First-principles data

According to our DFT code (r2SCAN), CuInSe2–CuGaSe2 mixed crystal with 30% CuGaSe2 and Li impurities at a density of 10^19 cm⁻³ (growth conditions: 580 °C, anion share 0.9, copper share 0.2) has an acceptor level of 0.0393 eV.

According to VASP (PBEsol with hybrid band edges), lithium-doped ZnO with a dopant concentration of 10^19 cm⁻³, annealed at 1100 °C after growth at 1300 °C, an anion share of 1 and a hydrogen partial pressure of 10^0 bar (remark: hydrogen from H2 or its compound with the anion, whichever gives it the lower chemical potential) has an acceptor level of 0.400 eV.

At the HSE (33% exact exchange) level, CuInSe2 with Zn impurities at 10^15 cm⁻³, obtained under growth conditions of T = 350 °C, anion share 1 and Cu share 0.86 shows an acceptor level of 0.0386 eV.

According to HSE06 with PBEsol spin-orbit shift, WSe2, doped with 10^20.65 cm⁻³ Nb, grown at 1100 °C with anion share 0.6 has an acceptor level of 0.139 eV.

According to VASP (PBEsol), Li-doped Cu2O (10^20.7 cm⁻³) grown at 850 °C with an anion share of 0.1 has an acceptor level of 0.145 eV.

According to VASP (PBEsol with hybrid band edges), GaN incorporating 32% AlN and 10^15.5 zinc atoms per cm³, grown at 800 °C with anion share 0.9 under a hydrogen pressure of 10^−6 bar and subsequently heat-treated at 800 °C (remark: hydrogen from H2 or its compound with the anion, whichever gives it the lower chemical potential) has an acceptor level of 1.02 eV.

According to HSE (33% exact exchange), a sample of GaN with 10^17.2 Mg and 10^16.75 Ge dopant atoms per cubic centimeter that was grown at 600 °C (anion share 1, hydrogen pressure 10^0 bar) before annealing at 600 °C (remark: hydrogen from H2 or its compound with the anion, whichever gives it the lower chemical potential) has an acceptor level of 0.461 eV.

At the DFT code (r2SCAN) level, CuScO2, doped with 10^20.07 cm⁻³ Mg, grown at 1100 °C with anion share 0.53 and copper share 1 and 10^−2 bar of hydrogen, annealed at 775 °C (remark: hydrogen from H2 or its compound with the anion, whichever gives it the lower chemical potential) shows an acceptor level of 0.256 eV.

At the VASP (PBEsol) level, Si, doped with 10^20.7 cm⁻³ Ga, grown at 875 °C shows an acceptor level of 0.0362 eV and a supersaturation of 0.380 eV.

At the VASP (PBEsol) level, CuGaSe2 with Be impurities at 10^16.5 cm⁻³, obtained under growth conditions of T = 350 °C, anion share 1 and Cu share 1 shows an acceptor level of 0.0408 eV, a log10 of the compensating charge per cm³ of 16.84 and a supersaturation of -0.364 eV.

At the HSE (33% exact exchange) with charged-cell correction level, zinc-doped GaP with a dopant concentration of 10^16.97 cm⁻³, annealed at 475 °C after growth at 800 °C, an anion share of 0.75 and a hydrogen partial pressure of 10^−1 bar shows an acceptor level of 0.0474 eV.

According to HSE (25% exact exchange in Si, 33% in Ge), Ga-doped GeSi (10% Si, [Ga] = 10^20.47 cm⁻³) grown at 900 °C has an acceptor level of 0.0140 eV.

According to VASP (PBEsol with hybrid band edges), aluminum-doped GeO2 with a dopant concentration of 10^18 cm⁻³, annealed at 750 °C after growth at 800 °C, an anion share of 1 and a hydrogen partial pressure of 10^0 bar (remark: hydrogen from H2 or its compound with the anion, whichever gives it the lower chemical potential) has an acceptor level of 0.313 eV.

According to VASP (PBEsol), GaN with C doping at a level of 10^16.65 cm⁻³ (growth conditions: 1050 °C, anion share 1) has an acceptor level of 0.379 eV.

At the HSE (33% exact exchange) with PBEsol spin-orbit shift level, AlSb with an AlAs content of 33% and zinc doping of 10^18.2 cm⁻³, for a growth temperature of 750 °C and an anion share of 0.5 shows an acceptor level of 0.0572 eV.

According to VASP (PBEsol with hybrid band edges), magnesium-doped AlN with a dopant concentration of 10^17.9 cm⁻³, annealed at 850 °C after growth at 900 °C, an anion share of 1 and a hydrogen partial pressure of 10^0 bar (remark: hydrogen from H2 or its compound with the anion, whichever gives it the lower chemical potential) has an acceptor level of 1.22 eV.